Calculations on the product complex of the gas-phase ligand exchange Ti(N(CH3)2)2Cl2 + Si2H6 → TiH(N(CH3)2)Cl2 + CH3N(CH3)SiH2SiH3 (spin-zero state) with ωB97M-V//ωB97X-D3(BJ) (remark: not checked against measurements) yield an enthalpy at 298 K relative to the separated reactants of 15.3 kJ/mol. Calculations on interstitial I in CoSi in P213 (most stable site, I takes a site of Si and pushes that atom out, I next to 6 Co and 7 Si, one Si atom moved from its own site to a site of Co, host Co displaced off the lattice sites) with r2SCAN meta-GGA (remark: rough, from a coarse k-mesh) yield a relaxation volume of 34.1 Å³. Calculations on gaseous Sb(OH)2 (name: dihydroxoantimony) with binary-encounter-Bethe (BEB) theory on G0W0 levels//ωB97X-D3(BJ) (remark: not checked against measurements) yield a total electron-impact ionization cross section at 8 eV of 0.00140 Å², a total electron-impact ionization cross section at 10 eV of 0.300 Å², a total electron-impact ionization cross section at 12 eV of 0.665 Å², a total electron-impact ionization cross section at 15 eV of 1.70 Å², a total electron-impact ionization cross section at 20 eV of 3.51 Å² and a total electron-impact ionization cross section at 30 eV of 6.00 Å². Calculations on the etch reaction NiF2(s) + 2 HI(g) → NiI2(g) + 2 HF(g) of NiF₂ in its bulk form in P42/mnm with r²SCAN+rVV10 yield an overall reaction energy per atom removed of 1.89 eV. With LAK on r²SCAN geometries, we obtain for an O atom (neighbours Ga at 1.84 Å (which has 4 O), Zn at 1.87 Å (4 O), Ga at 1.91 Å (3 O); 2.93 Å from the defect) at an O vacancy holding one H (charge 0; as H on metal; the missing O was bonded to 3 Ga; nearest metals Ga at 2.0 Å, Ga at 2.0 Å, Ga at 2.1 Å, Ga at 3.2 Å and Ga at 3.4 Å) in amorphous gallium zinc oxide with an atomic Ga:Zn ratio of 5:1 (remark: not checked against measurements; a learned potential made the glass; it may ionize in a larger cell; this form is never the stable one in HSE06) an isotropic ¹⁷O hyperfine coupling of -154 MHz, a principal ¹⁷O hyperfine value (smallest in size) of -147 MHz, a principal ¹⁷O hyperfine value (middle in size) of -147 MHz and a principal ¹⁷O hyperfine value (largest in size) of -168 MHz. Calculations on a Si atom (bonded to 3 O at 1.62 to 1.63 Å and 1 Si at 2.37 Å; 1.2 Å from the defect's centre; 5.2 Å into the amorphous SiO2 from the interface) at an O vacancy (charge 0; 5.7 Å into the amorphous SiO2 from the interface) in a stack of model 2 of an amorphous SiO₂ film on amorphous InGaZnO₄ with r²SCAN ΔSCF on HSE06 geometries (remark: atoms' shifts narrowly missed their lab check; one small model of the interface; the frozen core made Si's shifts 12% too large in test molecules) yield a core-level Si 2p binding-energy shift (relative to the mean line inside the amorphous SiO2 without the defect) of -0.70 eV. Calculations on Hf(HBr)(NH₂)Br₃* → Hf(NH₂)Br₃* + HBr* on Hf/N-terminated HfN(100) with r²SCAN+rVV10//rev-vdW-DF2 (remark: the same calculation in rev-vdW-DF2 missed its lab check; freeing the products takes more than this barrier; a reactant or product has no intact minimum) yield an activation barrier from the adsorbed reactant of 0.23 eV. With optB88-vdW//rev-vdW-DF2, we obtain for Al(CH₃)₂Cl* → Al(CH₃)Cl* + CH₃* on the (110) face of NiAl, Al/Ni-terminated, with 7.5 Cl nm⁻² preadsorbed (slab area 0.94 × 10⁻¹⁴ cm² per cell) (remark: the same calculation in rev-vdW-DF2 missed its lab check on clean surfaces' barriers; the layer rearranges into a higher form than its reference, and a lower one may exist; an adsorbed state may be short-lived; only an estimate, as no saddle converged) an activation barrier from the adsorbed reactant of 0.74 eV. Calculations on a Si atom (bonded to 3 Si at 2.35 to 2.37 Å and 1 Ge at 2.40 Å; 2.4 Å from the defect's centre; 7.6 Å into the Si0.75Ge0.25 from the other interface) at interstitial H (charge -1; 7.7 Å into the Si0.75Ge0.25 from the interface) in a stack of pseudomorphic Si on Si0.75Ge0.25(001) with PBEsol ΔSCF on HSE06 geometries (remark: atoms' shifts narrowly missed their lab check; one small model of the interface; the frozen core made Si's shifts 12% too large in test molecules) yield a core-level Si 2p binding-energy shift (relative to the mean line inside the Si0.75Ge0.25 without the defect) of -0.27 eV, an initial-state part of the Si 2p shift (relative to the mean line inside the Si0.75Ge0.25 without the defect) of -0.27 eV and a final-state (screening) part of the Si 2p shift (relative to the mean line inside the Si0.75Ge0.25 without the defect) of 0.00 eV. With r2SCAN meta-GGA, we obtain for an O atom (bonded to 3 In and 1 Zn; 3.30 Å from the defect) at an O vacancy (charge +2; the missing O was bonded to 2 In and 2 Zn; nearest metals In at 2.4 Å, In at 2.5 Å, Zn at 2.5 Å, Zn at 2.9 Å and Zn at 2.9 Å) in amorphous indium zinc oxide with an atomic In:Zn ratio of 1:3 (remark: such values missed their lab check; a learned potential made the glass) a quadrupole coupling C_Q of ¹⁷O of 2.73 MHz and a field-gradient asymmetry η of 0.80. With r²SCAN+rVV10 on rev-vdW-DF2 geometries, we obtain for an ordered monolayer of the alcohol C4H10O (R-OH → RO* + H*, R = butyl, H* on a surface anion) on bare AlN(101̄0) surface (2-molecule cell, 4.32 molecules/nm²) (remark: this kind of calculation missed its lab check; such changes were mostly too negative) a change in work function on coating (the step in the vacuum level, with no band bending) of -0.12 eV. Calculations on F atom elimination from gaseous C₂F₅CH=CH₂ upon electron capture to leave the CF₃CFCHCH₂⁻ anion (parent molecule: 3,3,4,4,4-pentafluoro-1-butene) with CCSD(T)//ωB97X-D3(BJ) (remark: not checked against measurements) yield a thermochemical threshold energy at 0 K of 2.99 eV. With HSE06 hybrid DFT, we obtain for Hf substituting for Ga (Hf_Ga) in zinc-blende gallium monophosphide (charge -1, spin 1, about C3v symmetry, nucleus: Ga with 4 P at 2.34 to 2.37 Å, 3.89 Å from the atom with the most spin, mean of 6 alike) (remark: the isotropic part lacks core polarization) an isotropic ⁶⁹Ga hyperfine coupling a of 156 MHz and an axial ⁶⁹Ga hyperfine coupling b (A∥ = a + 2b) of 2.23 MHz. With HSE06-D3(BJ)//r²SCAN+rVV10, we obtain for the reaction O-H* + O-Ti(OH)3* → (O)2Ti(OH)2* + H2O (condensation; following O-H* + TiCl4 → O-TiCl3* + HCl and then O-TiCl3* + H2O → O-TiCl2(OH)* + HCl and then O-TiCl2(OH)* + H2O → O-TiCl(OH)2* + HCl and then O-TiCl(OH)2* + H2O → O-Ti(OH)3* + HCl; the grafted Ti is bonded to one O and two OH of the surface) on hydroxylated α-Al2O3(0001), with 15.3 bridging OH per nm² (1.37 nm² cell) a calculated gap of the thin slab with its surface states (before the step) of 5.56 eV, a highest occupied level of the slab (before the step, relative to vacuum) of -6.76 eV, a lowest unoccupied level of the slab (before the step, relative to vacuum) of -1.20 eV, a calculated gap of the thin slab with its surface states (at the transition state) of 5.25 eV, a calculated gap of the thin slab with its surface states (after the step, with any gaseous product gone) of 5.70 eV and a highest occupied level of the slab (after the step, with any gaseous product gone, relative to vacuum) of -6.88 eV. Calculations on an In atom (bonded to 5 O and 1 H; to 6 O without the defect; 2.31 Å from the defect) at an O vacancy holding one H (charge +1; as H on metal; the missing O was bonded to 2 In and 2 Ga; nearest metals Ga at 1.9 Å, In at 2.3 Å, Ga at 2.5 Å, In at 2.8 Å and Ga at 3.6 Å) in amorphous 2:3:1 indium-gallium-zinc oxide with HSE06 on r²SCAN geometries (remark: such values missed their lab check, which had only other elements; a learned potential made the glass; the sign means little, as η is near 1) yield a quadrupole coupling C_Q of ¹¹⁵In of 175 MHz. Calculations on Re on Mo's site in MoC in P-6m2 (rich limits set by the pure elements or spontaneous vacancies, ignoring other compounds) with PBEsol on r²SCAN geometries (remark: not checked against measurements) yield a solution energy (Mo-rich, Re from bulk Re) of 0.01 eV and a solution energy (C-rich, Re from bulk Re) of -0.44 eV. Calculations on a vacant O site adjacent to Mg substituting for Ti (Va_O–Mg_Ti) in tetragonal strontium titanium trioxide in I4/mcm, No. 140 (charge +1, spin 1/2, on the O site with 4 Sr and 2 Ti at a mean 2.49 Å, about C1 symmetry, nucleus: Sr with 12 O at 2.63 to 2.93 Å, 2.89 Å from the atom with the most spin) with DD-PBE0 on HSE06 geometries (remark: this charge is never the stable one; some of the distortion may be the host's own) yield a net spin on the atom (in its Voronoi cell) of -0.004 electrons. With LAK on r²SCAN geometries, we obtain for crystalline InGaZnO₄ (R3m) containing 7.7×10²⁰ cm⁻³ of substitutional Br on 1.56% of the O positions (Ga and Zn each in their own layers, supercell of neutral dopants, dopant site with 1 Ga and 3 Zn nearest neighbors, lattice constants from undoped r2SCAN, SOC not included) (remark: not checked against measurements) a number of free electrons per dopant of 1. Calculations on Fe substituting for Ga adjacent to Cl substituting for O (Fe_Ga–Cl_O) in β-gallium sesquioxide in C2/m, No. 12 (charge +1, spin 5/2, on the O site with 3 Ga at a mean 1.91 Å and the Ga site with 6 O at a mean 2.00 Å, about C1 symmetry, nucleus: Fe with 5 O at 1.93 to 2.13 Å and 1 Cl at 2.40 Å, part of the defect and with the most spin) with PBEsol on HSE06 geometries yield a net spin on the atom (in its Voronoi cell) of 4.012 electrons. With DD-RSH-CAM, we obtain for Sb substituting for Zn (Sb_Zn) in Zn₄SeS₃ in P4̄3m, No. 215 (ordered alloy) (remark: a charge may not be stable) a transition level above valence band (+3/+2) of 0.56 eV, a transition level below conduction band (+3/+2) of 3.15 eV, a transition level above valence band (+2/+1) of 0.77 eV and a transition level below conduction band (+2/+1) of 2.94 eV. Calculations on gaseous Rh(PF3)4 with ωB97M-V//ωB97X-D3(BJ) yield a ground-state spin multiplicity of 2. Calculations on Ti-segregated Ir(111)/TiN(001) coincidence interface (interfacial solute density of one atom per 1.02 nm², 16:11 surface cells in coincidence at 4.3°, TiN side strained by 3.6% and 0.3%) with r2SCAN meta-GGA (remark: not checked against measurements; an idealized interface, with no sites tried inside the TiN) yield a segregation energy from a substitutional site in bulk Ir (negative if bound) (most stable site) of -0.18 eV. With PBEsol on r²SCAN+rVV10 geometries, we obtain for substitutional Sc on the Ga site at the 180° domain wall lying in the (112̄0) plane of wurtzite GaN (one defect of charge 0 per 114 Å² of armchair inversion boundary) (remark: not checked against measurements) a binding energy to the wall (positive if they attract) of 0.124 eV and a size of its energy difference between the two domains of 0.000 eV. With GGA-PBEsol, we obtain for Ru_Ni substitutional defect at the coincidence-site interface of NiAl(110) and Ta-terminated WC-structured TaN(0001) (interfacial solute density of one atom per 1.51 nm², 13:20 surface cells in coincidence at 16.1°, TaN side strained by 1.5% and -0.6%) (remark: the same calculation in r2SCAN missed its lab check; an idealized interface, with no sites tried inside the TaN; the conductor would break within itself first) a Rice-Wang change in the work of separation per solute atom (negative if embrittling) (solute on the NiAl fracture surface) of 0.23 eV. Calculations on layered hexagonal GaN alloyed with Zn and Hf (16.7% and 16.7% of the cation sublattice, respectively), flat layers imposed (in-plane lattice fixed to that of wurtzite (0001) at +2% biaxial strain, one Ga₃₂Zn₈Hf₈N₄₈ special quasirandom structure) with HSE06 on r²SCAN+rVV10 geometries (remark: not checked against measurements) yield an energy relative to the wurtzite film of 296.3 meV per formula unit. With transition-state theory on HSE06-D3(BJ)//r²SCAN+rVV10, we obtain for the reaction H2O(g) → OH* + H* (dissociative adsorption; OH goes to the Ga atom and H to the As atom) at two top atoms that face each other across a trough (bare Ga and bare As) on clean GaAs(110) surface (slab model with a 1.35 nm² lateral cell) (remark: r2SCAN+rVV10 missed its lab check on barriers) a log10 of the rate of crossing the barrier in s⁻¹ (from the gas at 1 Torr, per free site, 400 °C) of 1.9, a log10 of the rate of crossing the barrier in s⁻¹ (from the gas at 1 Torr, per free site, 550 °C) of 2.0, a log10 of the rate of crossing the barrier in s⁻¹ (from the gas at 1 Torr, per free site, 700 °C) of 2.1, a log10 of the rate constant of crossing the barrier in s⁻¹ (from the adsorbed state, 400 °C) of 6.1, a log10 of the rate constant of crossing the barrier in s⁻¹ (from the adsorbed state, 550 °C) of 7.3 and a log10 of the rate constant of crossing the barrier in s⁻¹ (from the adsorbed state, 700 °C) of 8.2. Calculations on Ir on Zr's site in monoclinic ZrO2 in P21/c (net spin 0 μB at charge -1 and 1 μB at charge -2) with HISS (remark: a lower electronic state was found; one charge is never the lowest (negative U); the carrier changes its orbital on the way; one vibration describes it poorly; the host also self-traps holes; from an extrapolated curve; such barriers missed their lab check, and real ones can be far lower) yield a classical capture barrier from the configuration-coordinate curves (hole capture at charge -2) of 2.41 eV and a Marcus capture barrier (hole capture at charge -2) of 0.68 eV. With r²SCAN ΔSCF on r²SCAN+rVV10 geometries, we obtain for a C atom (bonded to H, N and C; one of 2 alike) of intact adsorbed pyridine on bare In0.5Ga0.5As(110) (coverage 0.69 per nm²) (remark: not checked against measurements; the alloy is an ordered stand-in) an initial-state part of the C 1s shift (relative to C bonded to H, N and C in gaseous pyridine) of 1.69 eV. With r²SCAN-D4//ωB97X-D3(BJ), we obtain for the gas-phase dissociative electron attachment e⁻ + Nb(O)H(OiPr)2 → NbO(OiPr)2⁻ + H (remark: not checked against measurements) a thermochemical threshold energy at 0 K of 2.40 eV. Calculations on S bound to the Si vacancy in titanium monosilicide in Pnma, No. 62 (S with 7 Ti and 2 Si neighbors) with RPBE on rescaled r²SCAN geometries (remark: not checked against measurements) yield a binding energy of interstitial S to the vacancy (positive if they attract, without zero-point energy) of 4.90 eV and a binding energy of interstitial S to the vacancy (positive if they attract, with zero-point energy from r2SCAN) of 4.92 eV. With r²SCAN+rVV10, we obtain for the (112̄0) 180° domain wall in wurtzite Al₀.₇₅₀Lu₀.₂₅₀N (armchair inversion domain boundary, single random configuration of 240 sites) (remark: not checked against measurements) a wall energy of 265 mJ/m² and a mean barrier for the wall to move one step, held flat of 198 mJ/m². Calculations on Bi at the Cu(111)/Ti(0001) coincidence interface (areal solute density 1/0.66 nm⁻², commensurate 4:3 surface cells, θ = 30°, ε(Ti) = -0.6%, -0.6%) with r2SCAN meta-GGA (remark: not checked against measurements; an idealized interface, with no sites tried inside the Ti; the conductor would break within itself first) yield a free-surface segregation energy from a substitutional site in bulk Cu (negative if bound) (solute on the Ti fracture surface) of -3.52 eV.